Computed values

Within DFT (PBEsol), CaCo₃SnGe (space group P-6m2) is found to have a lowest Γ-point phonon frequency excluding acoustic modes (imaginary reported as negative) of 32.93 cm⁻¹.
Ta3NbPd8 (space group C2/m) was studied in PET-MAD-S 1.6 (machine-learned potential), where its heat of formation equals -0.45 eV per atom.
rhombohedral molybdenum diboride (at 10 GPa) was studied in HSE06 hybrid DFT, where its N(E) within ~0.2 eV of EF equals 0.247 states/eV per atom.
Ba2SrAl2As4 (space group C2/m) was studied in PET-OMAD-S (machine-learned potential), where its Voigt–Reuss–Hill shear modulus equals 23.09 GPa, its VRH Young's modulus equals 57.95 GPa, its isotropic Poisson ratio (VRH) equals 0.255, its isotropic aggregate VP equals 3.815 km/s, its S-wave velocity of the polycrystalline material equals 2.188 km/s and its Debye temperature from elastic wave velocities equals 240.1 K.
Within HSE06 hybrid DFT, MgCdO₂ (space group R3m) is found to have a theoretical minimum direct band gap of 2.180 eV.
Within HSEsol, NbWCN (space group Pmn2₁) is found to have a N(E) within ~0.2 eV of EF of 0.064 states/eV per atom.
Within DFT (PBEsol), MgTiAuZn (space group F-43m) (remark: without LO-TO splitting) is found to have an ω_max(Γ) of 272 cm⁻¹.
rhombohedral Bi (space group R-3m) was studied in r2SCAN-L, where its theoretical band gap equals 0.00 eV. When it is measured, the smallest direct gap is 0.01 eV (semimetal, gap at L point, approximate).
Within DD-PBE0, RbSbO₂ (space group C2/c) is found to have a theoretical band gap of 4.10 eV.
Within PET-OMAD-S (machine-learned potential), Ti4Pt4Ge3Si (space group Amm2) is found to have a lowest Γ-point phonon frequency excluding acoustic modes (imaginary reported as negative) of 76.06 cm⁻¹, an average lattice thermal conductivity at 300 K of 18.82 W/m-K and an isotropic average of the lattice thermal conductivity tensor at 300 K in the absence of isotopic disorder of 19.13 W/m-K.
Cd₂SiS₄ (space group I-42m) was studied in WC, where its theoretical minimum direct band gap equals 2.429 eV.
Li2AlGaSe4 (space group I-4) was studied in r2SCAN meta-GGA, where its mass density equals 3.805 g/cm³, its average nearest-neighbour interatomic distance equals 2.436 Å, its lattice parameter a equals 5.873 Å, its c lattice constant equals 10.79 Å and its average Ga-site bond length (4 nearest neighbors) equals 2.415 Å.
Within LAK, RbCsI2Se6 (space group Pm) (remark: doubtful) is found to have a harmonic mean of the directional hole effective masses of 1.091 m₀.
Ta₂PtPd (space group Amm2) was studied in BEEF-vdW, where its heat of formation equals -0.32 eV per atom.
Within r2SCAN meta-GGA, TaNbW₂BC (space group P1) is found to have a mass density of 13.71 g/cm³, an average nearest-neighbour interatomic distance of 2.156 Å, a lattice parameter a of 5.746 Å, a b of 5.748 Å, a c lattice constant of 6.193 Å and an average bond length from C to its 6 closest atoms of 2.167 Å.
TiAu₅ (space group P-62m) was studied in HSE06 hybrid DFT, where its atomic volume equals 17.1 Å³/atom.
BaCaZn₂Al₂ (space group P-3m1) was studied in DFT (PBEsol), where its lowest Γ-point phonon frequency excluding acoustic modes (imaginary reported as negative) equals 61.42 cm⁻¹.
Y₃InCu₄O₈ (space group R-3m) was studied in DFT (PBEsol), where its static εr equals 10.8.
Within r2SCAN meta-GGA, SrPd₂In₅ (space group Immm) is found to have a Debye temperature from elastic wave velocities of 224.2 K.
Within DFT (PBEsol), Ta2MoCo (space group P4/mmm) (remark: without LO-TO splitting) is found to have an ω_max(Γ) of 252 cm⁻¹.
Within DFT-LDA, HfPdCuSn (space group F-43m) is found to have an atomic volume of 16.2 Å³/atom.
Ag₂MnPbTe₄ (space group I-42m) was studied in SevenNet-l3i5 (machine-learned potential), where its atomic volume equals 34.6 Å³/atom.
Within DFT (PBEsol), Ge₃C (space group R3m) (-1.5% uniaxial strain along [11-20]) (remark: doubtful: the average over energy may be far from the value at the Fermi level itself, and can even change the other way) is found to have a N(E) within ~0.2 eV of EF of 0.180 states/eV per atom.
Cu₂CrS₄ (space group P-42m) (+2% biaxial strain in the (001) plane) was studied in rVV10, where its lowest Γ-point phonon frequency excluding acoustic modes (imaginary reported as negative) equals 89.13 cm⁻¹.